Simulation summary

Formula; Symmetry; Case; Theory; Remark; Result
Mg-Ru-Pd-Sn compound Mg₃RuPd₂Sn₃; P6̄2m, #189; (101̄0) slab, 6.6 Å film; DFT-HSE06; -; density of states within about 0.2 eV of the Fermi energy 0.463 states/eV per atom
PdFeOTe; P4/nmm; (100) surface, 5.8 Å film; DFT-HSE06; -; "density of states within about 0.2 eV of the Fermi energy 0.128 states/eV per atom; DOS spin polarization near E_F 48.70 %; largest local spin magnetic moment μ_spin 3.808 Bohr magnetons"
MgHfZrPd; P4mm; (110) surface, 6.9 Å film; rev-vdW-DF2; -; density of states within about 0.2 eV of the Fermi energy 1.000 states/eV per atom
zirconium molybdenum aluminum nitride (Zr₃MoAl₂N₂); P3m1, #156; (112̄0) slab, 6.4 Å film; DFT (LDA); -; density of states within about 0.2 eV of the Fermi energy 0.670 states/eV per atom
Y-Sc-Pd-Zn compound YSc₂Pd₄Zn; R3̄m, #166; (112̄0) slab, 9.1 Å film; HISS; -; density of states within about 0.2 eV of the Fermi energy 0.485 states/eV per atom
TbNi2B2C; I4/mmm; (100) surface, 7.0 Å film; DFT-PBEsol; -; "density of states within about 0.2 eV of the Fermi energy 1.495 states/eV per atom; DOS spin polarization near E_F -72.07 %; largest local spin magnetic moment μ_spin 5.872 Bohr magnetons"
Ti-V-W compound TiVW; P4/nmm, #129; (1 0 0) slab, 6.2 Å film; DFT (LDA); -; density of states within about 0.2 eV of the Fermi energy 1.258 states/eV per atom
V-Mo compound V₇Mo₂; C2/m, #12; (0 0 1) slab, 8.5 Å film; DFT-r2SCAN; -; density of states within about 0.2 eV of the Fermi energy 1.362 states/eV per atom
BaMgAl2Si; Imm2; (100) surface, 9.0 Å film; DFT-r2SCAN; -; density of states within about 0.2 eV of the Fermi energy 0.301 states/eV per atom
hafnium zirconium carbide (Hf₄ZrC₅); I4/mmm, #139; -; DFT-HSE06; -; density of states within about 0.2 eV of the Fermi energy 0.091 states/eV per atom
Mo-Al compound MoAl; Fd3̄m, #227; -; HSEsol; -; density of states within about 0.2 eV of the Fermi energy 0.188 states/eV per atom
strontium platinum zinc germanide (SrPt₂ZnGe); -; (100) slab, about 9 Å thick (on the ordered crystal's own axes), with Ni for the outermost Pt; HSE12s; doubtful; density of states within about 0.2 eV of the Fermi energy 0.357 states/eV per atom
Ca-Ir-Ga-Al compound CaIrGaAl; C2/m, #12; (0 0 1) slab, 21.3 Å film; DFT-r2SCAN; -; density of states within about 0.2 eV of the Fermi energy 0.515 states/eV per atom
Ru2Si; -; (010) film, about 8 Å thick; vdW-DF2; -; density of states within about 0.2 eV of the Fermi energy 0.769 states/eV per atom
Mg-Pd-Au-Zn compound MgPdAuZn; F4̄3m, #216; (1 1 0) slab, 6.6 Å film; DFT-HSE06; -; density of states within about 0.2 eV of the Fermi energy 0.326 states/eV per atom
Ag4 O5 Te1; I4/m, #87; -; DFT (LDA); -; density of states within about 0.2 eV of the Fermi energy 0.245 states/eV per atom